First-principles data

At the r2SCAN with spin–orbit coupling level, CB electrons in PbCuTb (P63mc) (remark: The undoped crystal's own electrons and holes change the coefficient by 10 μV/K or more up to 10²¹ per cm³ at 300 K, up to 10²¹ at 600 K and up to 10²¹ at 900 K, and the second set's often at heavier doping and lower temperature too. Those values hang on the overlap, and on giving electrons and holes the same relaxation time. r2SCAN can close a real gap. In the DFT code and without spin-orbit coupling, HSE06 gives these bands no gap) shows an absolute Seebeck coefficient S(T = 600 K) at doping level N = 1e+18 cm⁻³ of -28 μV K⁻¹, an absolute Seebeck coefficient S(T = 600 K) at doping level N = 1e+19 cm⁻³ of -28 μV K⁻¹, an absolute Seebeck coefficient S(T = 600 K) at doping level N = 1e+20 cm⁻³ of -29 μV K⁻¹ and an absolute Seebeck coefficient S(T = 600 K) at doping level N = 1e+21 cm⁻³ of -31 μV K⁻¹.